C₂Cl₃N in P2₁/c, under 1.5 GPa pressure | r2SCAN+D3(BJ)-ATM | calculated bandgap energy 4.51 eV
Ca₂ZnSn intermetallic in Fm-3m, lattice fixed to that of Ca₂HgSn | AM05 | calculated bandgap energy 0.00 eV
Y₄Ag₂ZnGa intermetallic in R-3m, +3.38% [1-100]/[11-20] shear strain | HSE | calculated bandgap energy 0.00 eV
B₄BiAsSb₂ in Amm2, (001)-plane biaxial strain: +1.6%, cell clamped out of plane | HSE | calculated bandgap energy 0.97 eV
LaCo2P in Cmmm, spins ferromagnetic | GAM | calculated bandgap energy 0.00 eV
CsKSnF₆ (cesium potassium tin fluoride) in P312 | r²SCAN | calculated bandgap energy 6.41 eV
Cd₂GeTe₄ in I-42m | DD-r2SCANH | calculated bandgap energy 1.89 eV
CdHg2ZnS4 in C2 | HSE | calculated bandgap energy 1.44 eV
Os₆BSi₂ in P-62m | HSE | calculated bandgap energy 0.00 eV
IrNiZn₆ intermetallic in Pmm2 | HISS | calculated bandgap energy 0.00 eV
MgRuNi₂C (magnesium ruthenium nickel carbide) in P4/mmm | r²SCAN | calculated bandgap energy 0.00 eV
tetragonal KNbO₃ | evGW@r2SCAN | calculated bandgap energy 3.51 eV
AlHfTaO₆ (aluminum hafnium tantalum oxide) in P4₂nm, lattice fixed to that of AlGeTaO₆ | evGW@r2SCAN | calculated bandgap energy 5.32 eV
HfPdNiAl intermetallic in P-6m2 | rSCAN | calculated bandgap energy 0.00 eV
YTaO₄ (yttrium tantalum oxide) in P-4m2, under 2.5 GPa pressure | r²SCAN | calculated bandgap energy 2.82 eV; vs measured: YTaO4 (phase not stated): optical gap = 5.1 eV (undoped, absorption and luminescence spectra)
MgVO₃ (magnesium vanadium oxide) in R-3, ferromagnetic | HSE | calculated bandgap energy 2.53 eV
CrRuIrGa in R3m, +1% uniaxial strain along [1-100] | HSEsol (remark: doubtful) | calculated bandgap energy 0.20 eV
Zr6CO2 in P-31m, on the lattice of Ti6CO2 | HISS | calculated bandgap energy 0.00 eV
Ti₅Ir₃ intermetallic in Im-3m | LDA+SOC | calculated bandgap energy 0.00 eV
CSe₂ in Pbcn | r2SCANh | calculated bandgap energy 2.78 eV
Hf3WS6Se2 in C2/m | vdW-DF | calculated bandgap energy 0.00 eV
bcc Al | LDA | calculated bandgap energy 0.00 eV; vs measured: Al (Fm-3m): band gap = 0 eV (a metal, no gap)
Pt₂Cu₂Ga intermetallic in R-3m | HSE | calculated bandgap energy 0.00 eV
NbMoInC (niobium molybdenum indium carbide) in P-3m1 | HSE | calculated bandgap energy 0.00 eV